Computed values

We ran optB86b-vdW on orthorhombic BaYAgTe<sub>3</sub> (space group Cmcm) and found that its net magnetization is 0.00 μ_B/atom.
We ran HSE06 on tetragonal PbClF (lead chloride fluoride) (space group P4<sub>2</sub>/mmc) and found that its net magnetization is 0.00 μ_B/atom.
We ran r2SCAN on tetragonal CsKCrI<sub>4</sub> (space group P-4n2) and found that its net magnetization is 0.00 μ_B/atom.
When tetragonal NbReO<sub>6</sub> (space group P4mm) is calculated with r2SCAN+rVV10, the net magnetization is 0.00 μ_B/atom.
We ran r2SCAN on orthorhombic DyMoB<sub>4</sub> (space group Pbam) (remark: 4f moments left out) and found that its net magnetization is 0.00 μ_B/atom.
We ran r2SCAN on tetragonal LiMn<sub>2</sub>AgAs<sub>2</sub> (space group P4/nmm) and found that its net magnetization is 0.00 μ_B/atom.
When orthorhombic BeBrCl (space group Cmc2<sub>1</sub>) is calculated with HSE06+D3, the net magnetization is 0.00 μ_B/atom.
We ran r2SCAN on hexagonal CeNiGa (space group P-62m) and found that its net magnetization is 0.00 μ_B/atom.